Computed values

Formula  Space group  Theory  Result
chalcopyrite AgGaSe2  I-42d  GW (G₀W₀@r2SCAN)  quasiparticle weight at valence top 0.76; quasiparticle weight at conduction bottom 0.79
C13H13OP  #7  r2SCAN+rVV10  electron mass (along b) 2.4 m_e; electron mass (along c) 3.1 m_e
ZrTiAuIn  P4mm  r2SCAN  magnetisation 0.12 T; spin polarisation at Fermi level 33 %
C8H8Cd2N16  P21/c  r2SCAN+rVV10  energy of formation 0.01 eV per atom
HMoO2  #11  r2SCAN+U+rVV10  electrons per atom (filled shells, Mo 4d) 4.1; band centre from the valence band top (filled shells, Mo 4d) -2.84 eV; electrons per atom (filled shells, O 2p) 5.0; band centre from the valence band top (filled shells, O 2p) -4.48 eV; electrons per atom (filled shells, H 1s) 0.3; band centre from the valence band top (filled shells, H 1s) -7.90 eV
Ag2AsBa6  #14  r2SCAN  electrons per atom (filled shells, Ba 5p) 6.0; band centre from the Fermi level (filled shells, Ba 5p) -14.58 eV; electrons per atom (filled shells, Ag 4d) 9.9; band centre from the Fermi level (filled shells, Ag 4d) -4.80 eV; electrons per atom (filled shells, As 4s) 1.9; band centre from the Fermi level (filled shells, As 4s) -9.85 eV
Ca2SiS4  Fddd  r2SCAN  energy above hull 54 meV/atom; cohesive energy 4.67 eV/atom; density 2.32 g/cm³
Nb3Ni2Ta  #42  r2SCAN  elastic constant (C44) 62.0 GPa; elastic constant (C55) 78.2 GPa; elastic constant (C66) 75.1 GPa